* film of Al3Mo on Al2O3: DFT-r2SCAN (remark: a learned potential made the glass; this method failed a lab check: effective work function on HfO₂) effective work function 3.94 eV